Simulation summary

## B2Ru5Ti3 [P4/mbm, #127]
r²SCAN results
volume: 12.7 Å3/atom

## cristobalite-type boron arsenate
DD-RSH-CAM with spin-orbit coupling results
calculated energy by which the lowest direct gap exceeds the band gap with the DD-RSH-CAM functional: 0.38 eV

## Ga6Mg5O14 [C2/m, #12]
HSE results
calculated Eg (direct): 4.79 eV
calculated fundamental gap including spin–orbit effects: 4.73 eV

## Al2Ca3Ge3O12 garnet
r²SCAN results
formation enthalpy: -2.78 eV per atom